Formula, Space group, System, Functional, Remark, Result
SiF₂ bound to the silicon-terminated (101̄1) face of hexagonal-phase MoSi₂, -, -, r²SCAN+rVV10//rev-vdW-DF2, the same calculation in rev-vdW-DF2 missed its lab check on binding energies, harmonic free energy of adsorption at 10 Pa (200 °C) -1.27 eV; harmonic free energy of adsorption at 10 Pa (300 °C) -1.01 eV; harmonic free energy of adsorption at 10 Pa (400 °C) -0.76 eV
gas-phase reaction [AlH2(NEt2)]2 → 2 AlH2(NEt2), -, -, r²SCAN-D4//PBE0-D3(BJ), not checked against measurements, dissociation enthalpy at 298 K 235.3 kJ/mol
"slab model of the orthorhombic Pca21 Hf₀.₅Zr₀.₅O₂ (100) surface (free-standing, 6 cation layers)", -, "polar axis c, Hf and Zr in alternate planes, 1×2 cell, bare, doped with 2 N for O and 1 O vacancy per 51 Å² cell, dopants in the outermost cation layer at the face with the lower vacuum level before doping", one-shot HSE06 on r²SCAN+rVV10 orbitals and geometries, not checked against measurements; the doped film is only metastable; the k-mesh can miss a band edge, ionisation energy (face with the higher vacuum level before doping) 8.00 eV; ionisation energy (face with the lower vacuum level before doping) 7.93 eV; electron affinity (face with the higher vacuum level before doping) 2.98 eV; electron affinity (face with the lower vacuum level before doping) 2.91 eV; theoretical band gap (counting any surface states) 5.02 eV
aqueous reaction H2F2O2Si2 (SMILES F[Si]1(F)O[SiH2]O1) + H2O → SiF2(OH)(OSiH2OH), -, "1 mol dm⁻³ in pure water, undissociated forms, no explicit solvent", LC-ωPBE-D3(BJ)/SMD//B3LYP-D4, checked against only a few measurements, Gibbs energy of reaction at 25 °C -106.5 kJ/mol
hexagonal wurtzite GaN, -, "(0001)-oriented film, 0% biaxial strain", r²SCAN+rVV10, this method missed its lab check, optical permittivity perpendicular to c 5.38; optical permittivity along c 5.54
beta-Ga₂O₃, -, "Re-on-Ga substitution (Re(Ga)), Wyckoff position 4i, 6-fold coordinated by O at 2.00 Å on average, Δμi = 0 for all elements (elemental references)", r²SCAN with HSE06 band edges, not checked against measurements, formation energy with Fermi level in mid gap 1.59 eV; most stable charge with Fermi level in mid gap 1 e
monoclinic HfO2, P21/c, "interstitial Au, charge 0, spin 1/2, about C1 symmetry, nucleus: O with 3 Hf at 2.08 to 2.12 Å, 2.65 Å from the atom with the most spin", HSE06 hybrid DFT, this charge is never the stable one, isotropic ¹⁷O hyperfine coupling a -17.5 MHz; axial ¹⁷O hyperfine coupling b (A∥ = a + 2b) -4.54 MHz; quadrupole coupling eQVzz/h of ¹⁷O 1.26 MHz; field-gradient asymmetry η 0.45; net spin on the atom (in its Voronoi cell) 0.035 electrons; net s spin on the atom (in its PAW sphere) 0.002 electrons
beta-Si₃N₄, "P6₃/m, #176", "P-on-Si substitution (P(Si)), charge -1, atom: P with 3 N at 1.72 to 1.77 Å, part of the defect", HSE06 ΔSCF on r²SCAN geometries, "such values missed their lab check, which had only other elements", core-level P 2p binding-energy shift (relative to P on Si's site at charge +1) -3.43 eV
Si₃₂C₁₆O₄₈H₃₂ supercell representing OSG (SiCOH) with one CH₂ bridge per three oxygen bridges, -, "reaction Si-C + H2O → Si-OH + H-C of one molecule with one Si-C bond, single typical site: bond length 1.87 Å, Si under attack with 2 O and 2 C neighbors, departing C with 2 H and 2 Si neighbors and angles to the bond of 108°, 108° and 120°", r²SCAN on r²SCAN+rVV10 geometries, not checked against measurements; the glass is a bond-switching model, energy of the molecule beside the bond before it reacts (relative to the free gas and the empty glass) -0.27 eV
Ir(111) surface with a 1/4 ML (2×2) oxygen overlayer in fcc hollow sites, -, "C atom (bonded to 3 H and Si; C-Si 1.86 Å; one of 5 alike) of intact adsorbed SiMe3(NHSiMe3), θ = 0.98 nm⁻²", r²SCAN ΔSCF on r²SCAN+rVV10 geometries, not checked against measurements, "core-level C 1s binding-energy shift (relative to C bonded to 3 H and Si in gaseous SiMe3(NHSiMe3), after adding the adsorbate-free surface's work function) -0.43 eV; initial-state part of the C 1s shift (relative to C bonded to 3 H and Si in gaseous SiMe3(NHSiMe3), after adding the adsorbate-free surface's work function) 0.89 eV; final-state (screening) part of the C 1s shift (relative to C bonded to 3 H and Si in gaseous SiMe3(NHSiMe3), after adding the adsorbate-free surface's work function) -1.32 eV"
a-InGaZnO₄, -, "O atom (bonded to 1 In and 3 Zn; 3.79 Å from the defect) at an O vacancy holding one H (charge +1; as H on metal; the missing O was bonded to 1 In and 3 Zn; nearest metals Zn at 1.8 Å, Zn at 2.0 Å, In at 2.2 Å, Zn at 2.6 Å and Ga at 3.3 Å)", HSE06 on r²SCAN geometries, "such values missed their lab check; a learned potential made the glass; the sign means little, as η is near 1", quadrupole coupling C_Q of ¹⁷O -2.42 MHz
Ge (Fd-3m) with In on 1.56% of the Ge sites (6.8×10²⁰ cm⁻³), -, "periodic array of neutral dopants, at the undoped r2SCAN lattice, no spin-orbit coupling, conduction band edge taken at L", TASK on r²SCAN geometries, not checked against measurements, shift of the valence band edge on doping (aligned at the host's cores) 0.139 eV; spectral weight kept by the valence band edge 94 %; share of the valence band edge on In 3.5 %; shift of the conduction band edge on doping (aligned at the host's cores) 0.063 eV; spectral weight kept by the conduction band edge 96 %; share of the conduction band edge on In 0.5 %
"tBuNH2 adsorbed on bare NiSi(010), in the setting Pnma, whose b is the shortest axis", -, "undissociated, 0.89 molecules/nm²", rev-vdW-DF2, "not checked against measurements; the thin slab distorts; the surface is metastable, as it has a lower form", adsorption energy (negative if bound) -1.58 eV
reaction InF₂(NH₂)(g) + e⁻ → InF(NH₂)⁻(g) + F(g), -, -, PBE0-D3(BJ)//ωB97X-D3(BJ), not checked against measurements, thermochemical threshold energy at 0 K 2.17 eV
cyclo[CH(CH2CH3)CH2CH2CH2CH2] adsorbed on Mo(110), -, -, detailed balance with unit sticking on r²SCAN+rVV10//rev-vdW-DF2, the same calculation in rev-vdW-DF2 missed its lab check on binding energies, log10 of the desorption rate constant in s⁻¹ (200 °C) 7.1; log10 of the desorption rate constant in s⁻¹ (300 °C) 8.8; log10 of the desorption rate constant in s⁻¹ (400 °C) 9.9
intermediate in the aqueous cleavage of the Si-H bond of Si(SiH3)F2-H (a cluster model of silicon) by OH⁻, -, "3 further explicit waters, etchant at 1 mol/L, associative path; at this point: adduct", ωB97M-V/SMD//B3LYP-D4, -, Si-H Wiberg bond order (bond to the leaving group) 0.85; intrinsic atomic orbital charge on the central Si 1.32 e; intrinsic atomic orbital charge on the leaving H -0.23 e; Si-O Wiberg bond order (new bond) 0.67
gas-phase reaction [MoI4]2 → 2 MoI4, -, -, r²SCAN-D4//PBE0-D3(BJ), not checked against measurements; a ground state's spin is unsure, dissociation enthalpy at 298 K 23.8 kJ/mol
orthorhombic Pca21 ZrO₂ in which Ce occupies 12.5% of the cation sites as a cluster of neighbouring dopants, -, "Zr₂₈Ce₄O₆₄ cell, zero applied stress, homogeneous P reversal with polar → spacer and spacer → polar layer transformation", r²SCAN+rVV10, -, mean travel of the anions relative to the cations 0.511 Å; effective charge of an anion over its travel -1.96 e
amorphous In-Zn oxide (In:Zn = 1:1), -, "Zn atom (bonded to 5 O; 2.83 Å from the defect) at interstitial H (charge -1; as H on metal; nearest metals Zn at 1.7 Å, In at 1.8 Å, Zn at 2.7 Å, Zn at 2.8 Å and Zn at 2.8 Å)", r2SCAN meta-GGA, "not checked against measurements; a learned potential made the glass; usually not the lowest form at this charge; without the cell's charged background, about 0.2 eV higher per unit of positive charge; with the core hole its sign may differ", initial-state Zn 1s binding-energy shift (relative to its element's mean in the defect-free film) -0.11 eV; initial-state Zn 1s binding-energy shift (relative to the same atom without the defect) -0.01 eV
AlN, -, "C at an interstitial site (Cᵢ), μ_tot(q = +4) = 0 μB, μ_tot(q = +3) = 1 μB", HSE06 hybrid DFT, one charge is never the lowest (negative U); the same atoms are lower as another defect; an unsure charge correction; such values missed their lab check, emission width at 0 K (electron capture at charge +4) 0.61 eV
a-Ga-Zn-O (cation ratio Ga:Zn = 1:2), -, "Ga atom (bonded to 4 O; 3.80 Å from the defect) at interstitial H (charge -1; as a hydroxyl; nearest metals Ga at 2.3 Å, Zn at 2.3 Å, Zn at 2.4 Å, Zn at 2.6 Å and Zn at 2.7 Å)", r2SCAN meta-GGA, "not checked against measurements; a learned potential made the glass; metals trap two of the electrons, and in HSE06 such forms are almost never as stable as charge +1; includes a lasting rearrangement of the glass; without the cell's charged background, about 0.2 eV higher per unit of positive charge; with the core hole its sign may differ", initial-state Ga 1s binding-energy shift (relative to its element's mean in the defect-free film) -0.52 eV; initial-state Ga 1s binding-energy shift (relative to the same atom without the defect) 0.11 eV
gaseous Si2H5Cl, -, name: chlorodisilane, ωB97M-V without VV10//ωB97X-D3(BJ), -, dipole moment 1.39 D; mean static electronic polarizability 10.8 Å³
a-In-Ga-O (cation ratio In:Ga = 1:1), -, "In atom (bonded to 5 O at 2.02 to 2.22 Å), non-defective cell, melt-quench realization 3", r²SCAN with semicore states, "such values missed their lab check, which had only other elements; a learned potential made the glass", quadrupole coupling C_Q of ¹¹⁵In -328 MHz
3C-SiC (F-43m) with P on 3.7% of the Si sites (1.8×10²¹ cm⁻³), -, "periodic array of neutral dopants, at the undoped r2SCAN lattice, no spin-orbit coupling", HSE06 on r²SCAN geometries, not checked against measurements, Fermi level above the conduction band edge 0.734 eV
"BaTiO₃ (perovskite, 8 f.u. cell, 1 Hf in place of Ti)", -, "R3m symmetry, cell clamped at its zero-stress size and shape, pseudocubic a ≤ b ≤ c, single domain, T = 0 K", GGA-PBEsol, "the same calculation in r2SCAN+rVV10 missed its lab check; the cell is polar, so this may be a frozen ferroelectric's response", mean static permittivity 44.9; static permittivity along a 44.9; static permittivity along b 44.9; static permittivity along c 44.9
gaseous Ga(acac)3, -, name: tris(acetylacetonato)gallium, PBE0-D3(BJ)//ωB97X-D3(BJ), not checked against measurements, vertical ionization energy 7.74 eV; adiabatic ionization energy 7.47 eV; adiabatic electron affinity 0.16 eV; anion vertical detachment energy 0.64 eV
gaseous HfCl3(acac), -, name: (acetylacetonato)trichlorohafnium, binary-encounter-Bethe (BEB) theory on Hartree-Fock orbitals with an ωB97M-V threshold, not checked against measurements; Hartree-Fock's electronic state may differ from DFT's, peak total electron-impact ionization cross section 25.3 Å²; electron energy at the peak of the ionization cross section 78 eV
tetragonal (P42/nmc) ZrO2 with Mg on 6.25% of the cation sites and compensating vacancies on 3.12% of the O sites, -, "clamped to the polar phase's (001) plane at 0% biaxial strain, in its own lowest orientation, one quasi-random Zr30Mg2O62 cell", r²SCAN+rVV10, "this method missed its lab check; the tetragonal cell is distorted, and is tetragonal only on average", "mean static permittivity (at fixed strain) 37.3; static permittivity normal to the film (at fixed strain, with its fourfold axis in the film's plane) 43.1; lowest principal static permittivity (at fixed strain) 20.4; middle principal static permittivity (at fixed strain) 42.7; highest principal static permittivity (at fixed strain) 48.8"
a-In–Ga–Zn–O with cation ratio In:Ga:Zn = 5:1:3, -, "O atom (neighbours Ga at 1.84 Å (which has 4 O), Zn at 1.94 Å (4 O), In at 2.08 Å (5 O); 3.46 Å from the defect) at an O vacancy (charge +2; the missing O was bonded to 3 In and 1 Zn; nearest metals Zn at 2.1 Å, In at 2.5 Å, In at 2.8 Å, In at 2.9 Å and Zn at 3.2 Å)", LAK with a full core hole on r²SCAN geometries, such values missed their lab check; a learned potential made the glass; includes a lasting rearrangement of the glass, shift of the onset of the O K-edge absorption (relative to the same atom without the defect) -0.35 eV; shift of the centroid of the O K-edge absorption (relative to the same atom without the defect) 0.19 eV
amorphous In-Ga-Zn oxide (In:Ga:Zn = 3:1:2), -, "O atom (bonded to 1 In, 1 Ga and 2 Zn; 2.85 Å from the defect) at an O vacancy (charge +2; the missing O was bonded to 1 In, 1 Ga and 2 Zn; nearest metals Zn at 2.0 Å, Zn at 2.3 Å, In at 2.6 Å, Ga at 2.6 Å and In at 3.3 Å)", r2SCAN meta-GGA, "not checked against measurements; a learned potential made the glass; without the cell's charged background, about 0.2 eV higher per unit of positive charge; with the core hole its sign may differ", initial-state O 1s binding-energy shift (relative to its element's mean in the defect-free film) 0.78 eV; initial-state O 1s binding-energy shift (relative to the same atom without the defect) 0.17 eV
polar orthorhombic (Pca21) Hf0.5Zr0.5O2 with Gd on 6.25% of the cation sites and F on 3.12% of the anion sites, -, "stress-free, one quasi-random Hf15Zr15Gd2O62F2 cell, uniform polarization reversal with the polar and spacer layers swapping roles", HSE06 on r²SCAN+rVV10 geometries, not checked against measurements, switching barrier 67.9 meV per formula unit
perovskite SrZrO3 with 2 Ca for Sr in 8 formula units, -, "one quasi-random cell, stress-free, space group P21/m", HSE06 on r²SCAN+rVV10 geometries, not checked against measurements, theoretical band gap 5.43 eV